First-principles data

DFT-PBE predicts that tetragonal FeCoMnNi (space group P4mm) (on the lattice of FeCoPtNi) has a theoretical energy band gap of 0.0 eV.
rSCAN gives rhombohedral TiNbCSi (space group R3m) a D(E) averaged from about 0.2 eV below to about 0.2 eV above EF of 0.585 states/eV per atom and an average Fermi velocity of 4.295 10⁵ m/s.